Simulation summary

According to HSE06 on r2SCAN+rVV10 geometries, a free-standing (110) slab of monoclinic (P21/c) Hf0.5Zr0.5O2 with 8 cation layers (alternating planes of hafnium and zirconium, lateral lattice allowed to relax, areas as originally cut, pristine surfaces) (remark: this method missed its lab check; the k-mesh can miss a band edge) has an ionisation energy (from the bulk band edge, mean of both faces) of 6.86 eV.
At the one-shot HSE06 on r2SCAN+rVV10 orbitals and geometries level, a freestanding (111)-oriented ZrO2 thin film 5 cation layers thick, cut from the ferroelectric orthorhombic Pca2_1 phase (polar axis: c, adsorbed H2O: 6 per face, cell area: 46 Å²) (remark: this method missed its lab check; some molecules are loosely bound and turn easily; sensitive to the arrangement of H; the k-mesh can miss a band edge) shows an ionisation energy (from the bulk band edge, polarization's positive face) of 5.82 eV and an ionisation energy (from the bulk band edge, polarization's negative face) of 8.57 eV.
At the HSE06 on r2SCAN+rVV10 geometries level, a free-standing (100) slab of monoclinic (P21/c) HfO2 with 4 cation layers (pristine surface) (remark: not checked against measurements; the k-mesh can miss a band edge) shows an ionisation energy (mean of both faces) of 8.29 eV, an electron affinity (mean of both faces) of 3.03 eV and a calculated band gap (counting any surface states) of 5.25 eV.
According to one-shot HSE06 on r2SCAN+rVV10 orbitals and geometries, a free-standing (100) film of 8 cation layers cut from anatase (I41/amd) TiO2 (2×1 cell, with 2 × (O replaced by 2 F) on each face per 72 Å² cell) (remark: not checked against measurements; the k-mesh can miss a band edge) has an ionisation energy (mean of both faces) of 9.40 eV.